First-principles data

We ran PET-OMAD-S+D3(BJ) (machine-learned potential) on BiN₂F₅ [No. 71] (+3.6% shear strain between [010] and [100]) (remark: without LO-TO splitting) and found that its highest optical phonon frequency at Γ is 2375 cm-1. When Al₃Rh₂Mn [No. 123] (on the lattice of MnCo2Al3) is calculated with PBEsol, the density of states within about 0.2 eV of the Fermi energy is 0.462 states/eV per atom, the spin polarisation in the vicinity of the Fermi level is -65.80 % and the max. atomic spin moment ms is 1.494 μ_B. When TiN [R3m] is calculated with r2SCAN, the resistivity–mean free path product in the basal plane is 37.38 10⁻¹⁶ Ω m², the ρλ product along [001] is 60.43 10⁻¹⁶ Ω m² and the relative energy (rocksalt phase = 0) is 104.7 meV per atom. We ran AM05 on ScSeF [No. 194] (on the lattice of YSeF) and found that its calculated minimum direct band gap is 1.248 eV.